When a substitutional S impurity at the C site (SC) in 4H-SiC (4H polytype, charge +1, spin 1/2, on the hexagonal site of C, about Cs symmetry, nucleus: Si with 4 C at 1.88 to 1.90 Å, 2.72 Å from the atom with the most spin) is calculated with DD-PBE0 on HSE06 geometries, the net spin on the atom (in its Voronoi cell) is 0.056 electrons.
We ran DD-PBE0 on HSE06 geometries on a Ta–Zr defect pair (TaHf–ZrHf) in monoclinic HfO$_{2}$ in P2$_{1}$/c, #14 (charge 0, spin 1/2, about C1 symmetry, nucleus: Zr with 7 O at 2.04 to 2.28 Å, part of the defect, 3.4 Å from the atom with the most spin) and found that its net spin on the atom (in its Voronoi cell) is 0.019 electrons.
We ran r²SCAN on HSE06 geometries on Ag at a substitutional site (AgSi) in diamond cubic Si (charge +1, spin 1, about Cs symmetry, nucleus: Si with 4 Si at 2.35 to 2.36 Å, 3.75 Å from the atom with the most spin, mean of 2 alike) (remark: the ground state is unsure) and found that its net spin on the atom (in its Voronoi cell) is 0.036 electrons.